DFT results

With r²SCAN, we obtain for Ta at the Σ9 symmetric tilt grain boundary with [11̄0] tilt axis and (114) habit plane in fcc Cu (solute at the Cu site with the most free volume, 1 atom per 1.08 nm²) (remark: this method missed its lab check) an energy of the segregated solute minus that of the solute on a substitutional site in bulk Cu of -0.60 eV.